Compound & Case & Functional & Remark & Oxygen-17 quadrupolar coupling C_Q [MHz] \\
\hline
amorphous InGaZnO4 & O atom (bonded to 1 Ga and 2 Zn; 3.86 Å from the defect) at an O vacancy holding one H (charge +1; as H on metal; the missing O was bonded to 2 Ga and 1 Zn; nearest metals Ga at 1.9 Å, Zn at 2.4 Å, Ga at 2.9 Å, Ga at 3.0 Å and In at 3.5 Å) & LAK on r2SCAN geometries & such values missed their lab check; a learned potential made the glass & 4.94 \\